Computed values

CHNH* → HCN* + H* step on the Si-terminated PtSi(011) slab (axes b < a < c) by r2SCAN+rVV10//rev-vdW-DF2 (remark: the same calculation in rev-vdW-DF2 missed its lab check) -> ETS − EIS, with the adsorbed reactant as initial state 1.59 eV
NbF₅* + SiH₃* → NbF₄* + SiH₃F* on NbSi₂(10-12) (Si termination) by harmonic transition-state theory on RPBE//rev-vdW-DF2 (remark: the saddle is only one stage's, and another may be higher; a lower path, on which other bonds change too, may exist; DFT didn't follow the whole path) -> common logarithm of the rate constant of the forward reaction in s⁻¹ per site, at 200 °C and unit coverages 4.8, common logarithm of the rate constant of the forward reaction in s⁻¹ per site, at 300 °C and unit coverages 6.3, common logarithm of the rate constant of the forward reaction in s⁻¹ per site, at 400 °C and unit coverages 7.3, log10 of the reverse rate constant in s⁻¹ at 300 °C, per site at unit coverages -3.9
Cl atom elimination from HfCl₂ upon gas-phase electron capture to leave the HfCl⁻ anion by PBE0-D3(BJ)//ωB97X-D3(BJ) (remark: not checked against measurements) -> thermodynamic threshold (T = 0 K) 4.74 eV
Ir(111) surface with a 1/4 ML (2×2) oxygen overlayer in fcc hollow sites, Si atom (in HISi; bonded to H and I, and to O and Ir of the surface) of reacted SiH2I2 (split into HISi (on Ir and O), OH (with O from the slab, with no bond to the surface) and I (on Ir)), adsorption density 0.98 nm⁻² by RPBE ΔSCF on r2SCAN+rVV10 geometries (remark: not checked against measurements; other products may be lower) -> Si 2p3/2 core-level shift (CLS) referenced to Si with 2 H and 2 I neighbors in the free SiH₂I₂ molecule, with the adsorbate-free substrate's work function added -2.01 eV
model of the native oxide film on cobalt, wurtzite CoO(0001) with bridging OH at a surface density of 5.7 nm⁻², reaction O-H* + Hf(NMe2)4 → O-Hf(NMe2)3* + HNMe2 (Hf(NMe2)4 = tetrakis(dimethylamido)hafnium) at a full inhibitor layer of butanethiol (bound by BuSH + OH* → C4H9S* + H2O; 5.7 per nm²), less one molecule per cell,, 1.40 nm² supercell, gas pressure 10 Pa by transition-state theory on HSE06-D3(BJ)//r2SCAN+rVV10 (remark: not checked against measurements; from a constrained structure, not a true saddle; the final products' energy is unknown; with estimated vibrations) -> log10 of the net rate per site in s⁻¹ at 150 °C, ignoring competing reactions -44.1, log10 of the net rate per site in s⁻¹ at 250 °C, ignoring competing reactions -36.7, log10 of the net rate per site in s⁻¹ at 350 °C, ignoring competing reactions -31.6
gaseous InCl3(NHMe2)⁻, doublet, anion of: trichloro(dimethylamine)indium by ωB97X-D3(BJ) -> center-to-ligand d_min(In–Cl) 2.498 Å, maximum centre-to-ligand In–Cl distance 2.551 Å, r(In-N) 2.389 Å, smallest Cl–In–Cl bond angle 108 °, maximum Cl-In-Cl angle 131 °, min ∠Cl-In-N 80 °
cyclo[C(CHCH₂)CCCHCH](ads) → cyclo[C(CHCH)CCCHCH](ads) + H(ads) over Si-terminated NiSi₂ (111) by optB88-vdW//rev-vdW-DF2 (remark: the same calculation in rev-vdW-DF2 missed its lab check) -> ETS − EIS, with the adsorbed reactant as initial state 1.22 eV
interstitial H₂ in an amorphous In–Ga–Zn oxide with atomic ratio In:Ga:Zn = 4:2:3, average over void-adjacent sites, EF = EC, referenced to gas-phase H₂ by HSE06 (remark: a learned potential made the glass; not checked against measurements) -> E_f(intact H₂, q = 0) 0.28 eV
reaction in water from reactants SiF(OSiH₃)₃ and H₃PO₄ to products HF and Si(OSiH₃)₃(OP(O)(OH)₂), 1 M undissociated species in pure water, implicit solvent only by ωB97M-V/SMD//B3LYP-D4 (remark: checked against only a few measurements; the continuum hydrates HF too weakly) -> G(products) − G(reactants) at 25 °C 39.0 kJ/mol, electronic energy difference ΔEel (products minus reactants) 20.1 kJ/mol
orthorhombic ordered Hf₀.₅Zr₀.₅O₂ [No. 65], Y-on-Zr substitution (YZr) by r2SCAN with HSE06 band edges + a polaron self-interaction correction (remark: this method missed its lab check on levels) -> no-phonon line energy for electron trapping by the defect in charge state 0 4.75 eV, lattice relaxation energy for electron capture by the 0 charge state 1.15 eV, average vibrational quantum for electron capture by a centre of charge 0 50 meV, HR factor S, lower limit (e⁻ capture, charge state 0) 22.9, classical energy barrier to non-radiative electron capture by the defect in charge state 0 2.80 eV, 300 K emission peak width (FWHM) for capture of a CBM electron by the 0 charge state 0.66 eV
dissociative (e,2e) reaction of gas-phase SiH₃I leading to neutral SiH₃ and the I⁺ ion by PBE0-D3(BJ)//ωB97X-D3(BJ) (remark: not checked against measurements) -> thermodynamic threshold (T = 0 K) 13.47 eV
(0001) face of ruthenium with 0.25 monolayer of atomic oxygen in a (2×2) superstructure on threefold hcp sites, reaction NH3 → NH2* + H* (dissociative adsorption), 1.01 nm² surface cell by r2SCAN+rVV10 (remark: this method missed its lab check on barriers) -> Ea (relative to the adsorbed state) 1.54 eV, ETS relative to separated reactants -0.11 eV, Ea,rev 0.36 eV
clean Si(100)-p(2×2) surface with asymmetric dimers, Cl atom (bonded to Ta, and to Si of the surface; one of 2 alike) of intact adsorbed TaCl5, adsorption density 0.85 nm⁻² by HSE06 ΔSCF on r2SCAN+rVV10 geometries (remark: not checked against measurements; partly dissociated, with a bond stretched by over 18%; at best metastable, as a reacted form is lower) -> EB(Cl 2p3/2) − EB(Cl 2p3/2 of gaseous TaCl₅, site bonded to Ta at 2.27 Å) -1.80 eV
zinc-blende cadmium sulfide, interstitial Cr atom (Crᵢ), chemical potentials referenced to the elemental phases by rev-vdW-DF2 with HSE06 band edges (remark: a lower state may be missing; not checked against measurements) -> defect formation energy at mid-gap 1.27 eV, defect charge state q (EF at midgap) 2 e
gaseous V(OH)2⁻, anion of: dihydroxovanadium by ωB97M-V//ωB97X-D3(BJ) (remark: a ground state's spin is unsure; spin-contaminated) -> spin multiplicity of the ground state 3
unsupported ultrathin film of alpha-phase Al₂O₃ (corundum, R-3c) consisting of 6 cation layers parallel to (10-10), Miller indices referred to a 4.8 × 4.8 × 13.0 Å cell, clean surface by one-shot HSE06 on r2SCAN+rVV10 orbitals and geometries (remark: not checked against measurements; the k-mesh can miss a band edge) -> electron affinity measured from the bulk EC to the mean of the two surface vacuum levels 0.73 eV
P substituting for Sc at the coincidence interface of Al3Sc(111) with two sheets of graphene, one solute atom in 0.87 nm², cells matched 3:16 at the surfaces, in-plane twist 30°, graphene strains 1.8% and 1.8% by r2SCAN+rVV10 (remark: the same calculation in r2SCAN missed its lab check; an idealized interface, with no sites tried inside the graphene) -> Δ(2γ_int) per solute atom in the Rice-Wang model, solute on the Al₃Sc fracture surface (negative = embrittling) -0.16 eV, change in Griffith work of interfacial separation due to the solute, per unit area, solute on the Al₃Sc free surface after cleavage -0.03 J m⁻²
Cu₂O(100) surface bearing 5.6 bridging OH groups per nm², representing the native oxide of copper, tricarbonyl(trimethylenemethane)ruthenium adsorbed on a full inhibitor layer of bis(dimethylamino)dimethylsilane (bound by SiMe2(NMe2)2 + H* → SiC4H12N* + C2H7N; 1.4 per nm²), less one molecule per cell,, 1.43 nm² supercell by optB88-vdW//r2SCAN+rVV10 (remark: not checked against measurements) -> E_ads of the molecule (negative = bound) -0.82 eV
SiO₂ glass of ordinary density modelled by the bond-switching method, one triplet O2 molecule, at one cell's bottleneck, in a ring of 7 Si and 7 O atoms, centred 2.46 Å from the nearest atom of the undisturbed glass, closest contact O to O 2.52 Å, at the transition state by r2SCAN+rVV10 (remark: the glass is a bond-switching model; the search can miss sites where the gas takes an electron or reacts) -> q_Bader(molecule) -0.04 e, ratio of the molecule's spin magnetic moment to its gas-phase value 0.98, bond length r of the molecule 1.225 Å, Δr_max of the host atoms 0.19 Å, strain energy E_strain of the host glass 0.16 eV
H atom elimination from InHCl₂ upon gas-phase electron capture to leave the InCl₂⁻ anion by CCSD(T)//ωB97X-D3(BJ) (remark: not checked against measurements) -> thermodynamic threshold (T = 0 K) -0.48 eV
amorphous form of InGaZnO₄, In atom (bonded to 5 O at 2.06 to 2.25 Å), quenched sample no. 4, free of defects by r2SCAN with semicore states (remark: such values missed their lab check, which had only other elements; a learned potential made the glass) -> indium-115 quadrupolar coupling C_Q -191 MHz
alpha-silicon nitride [No. 159], Fe-on-Si substitution (FeSi), Wyckoff position 6c, coordinated by 4 N at an average distance of 1.74 Å by r2SCAN with HSE06 band edges (remark: this method missed its lab check on levels) -> zero-phonon transition energy for hole capture by the q = -2 defect 4.33 eV, Franck–Condon shift for hole capture at charge -2 0.59 eV, mean phonon energy ħω for hole capture at q = -2 109 meV, lower bound on the HR factor for hole capture at charge -2 5.4, classical barrier ΔEb for non-radiative hole capture in the -2 charge state 5.88 eV, emission FWHM at room temperature for hole capture in charge state -2 0.61 eV
gas-phase reaction [IrCl(CO)2]2 → 2 IrCl(CO)2 by a collision-limit estimate on CCSD(T)//PBE0-D3(BJ) (remark: not checked against measurements) -> log10(k∞,max/s⁻¹) at 200 °C -5.8, log10(k∞,max/s⁻¹) at 300 °C -1.3, log10(k∞,max/s⁻¹) at 400 °C 1.9
a-InGaZnO (In:Ga:Zn = 5:1:6), Ga atom (bonded to 4 O; 2.74 Å from the defect) at interstitial H (charge -1; as a hydroxyl; nearest metals Zn at 2.3 Å, Zn at 2.3 Å, Zn at 2.5 Å, In at 2.6 Å and Ga at 2.7 Å) by LAK on r2SCAN geometries (remark: such values missed their lab check; a learned potential made the glass; it may ionize in a larger cell; metals trap two of the electrons, and in HSE06 such forms are almost never as stable as charge +1; includes a lasting rearrangement of the glass) -> ⁷¹Ga QCC (C_Q) -9.4 MHz
gas-phase dissociative ionization e⁻ + Ru(allyl)2(CO) → Ru(allyl)(CO)⁺ + allyl + 2 e⁻ by B2GP-PLYP-D3(BJ)//ωB97X-D3(BJ) (remark: not checked against measurements) -> thermodynamic threshold (T = 0 K) 10.08 eV
hydroxylated monoclinic HfO₂(001) surface with a bridging OH density of 7.6 nm⁻², reaction O-H* + (O)2Hf(NMe2)2* → (O)3Hf(NMe2)* + HNMe2 (later ligand exchange; following O-H* + Hf(NMe2)4 → O-Hf(NMe2)3* + HNMe2 and then O-H* + O-Hf(NMe2)3* → (O)2Hf(NMe2)2* + HNMe2; the grafted Hf is bonded to three O of the surface), 1.06 nm² surface cell by r2SCAN+rVV10 (remark: not checked against measurements; may be largely strain) -> reaction energy including product desorption 0.85 eV, reaction energy with products still adsorbed -0.36 eV, desorption energy E_des (gaseous product) 1.21 eV
4H-silicon carbide, N–N defect pair (Nᵢ–Nᵢ), 4H polytype, charge 0, C1 symmetry, local vibrational mode: the highest of 5 found about its light atoms, shared by the defect's N and N by r2SCAN -> angle between the c axis and the displacement of the defect N atom with the shorter nearest-C distance 73 °
gaseous TiH2F2, name: difluorodihydridotitanium by binary-encounter-Bethe (BEB) theory on Hartree-Fock orbitals with an ωB97M-V threshold (remark: not checked against measurements; Hartree-Fock's electronic state may differ from DFT's) -> σ_ion (total, electron impact, 200 eV) 5.00 Å², σ_ion (total, electron impact, 500 eV) 3.23 Å², σ_ion (total, electron impact, 1000 eV) 2.04 Å²
amorphous Ta₂O₅ network, reaction Ta-O + H2O → Ta-OH + H-O of one molecule with one Ta-O bond, for one representative 2.07 Å Ta–O bond, attacked Ta coordinated by 6 O, leaving O by 3 Ta, at 106° and 106° to the breaking bond by PBE0-D3(BJ) on r2SCAN+rVV10 geometries (remark: not checked against measurements; a learned potential made the glass; other bonds change too; the search is unsure in glasses with a metal) -> initial-state energy (molecule next to the bond) referenced to the free gas and the bare glass 0.24 eV
BaNi2Al9 [P6/mmm], r2SCAN structure by LAK -> G/A (ballistic) across (0001) 0.424 ×10¹⁵ S/m², G/A (ballistic) across (10-10) 0.370 ×10¹⁵ S/m², G/A (ballistic) across (11-20) 0.371 ×10¹⁵ S/m², G/A (ballistic) across (10-11) 0.417 ×10¹⁵ S/m²
the gas-phase dissociation TiCl3(OSiH3)⁺ → TiCl3⁺ + SiH3O by ωB97M-V//ωB97X-D3(BJ) (remark: not checked against measurements; the ion is at best metastable) -> reaction energy for dissociation at 0 K 2.84 eV
tetragonal zirconium trialuminide (Al₃Zr) [No. 139], Al vacancy (VAl), Al3Zr-type structure by PBEsol + transition-state theory with r2SCAN vibrations (remark: the same calculation in r2SCAN missed its lab check on diffusion in compounds) -> log10 of the basal-plane defect diffusion coefficient in cm²/s at 300 °C -10.3